Calculated properties

compound  symmetry  functional  remark  result  experiment
ordered In0.5Al0.5P  P3m1  GGA-PBE  without LO-TO splitting  highest Γ-point phonon frequency 422 1/cm  -
CuCdSn2O6  R3  GGA-PBE  -  magnetic moment 0.10 μB/atom  -
HfSnS4  Cmmm  GGA-PBE  -  formation energy from the elements -0.83 eV per atom  -
β′-AgMg  -  GGA-PBE  -  a-axis length 3.333 Å; calculated density 5.929 g/cm³; average nearest-neighbor distance 2.886 Å  a = 3.31 Å (β, cP2), density 6.07 g/cm³ (beta', single crystal, 200 K)